{"formula": "Li4Ca2Cu6As4S13", "sg": "I-42m", "xc": "HSE06", "calculated least direct gap [eV]": 2.61, "density [g/cm³]": 3.19, "energy above competing phases [meV/atom]": 43}
{"formula": "Sr4Al6O12S", "sg": "I-43m", "xc": "HSE06", "calculated least direct gap [eV]": 4.49}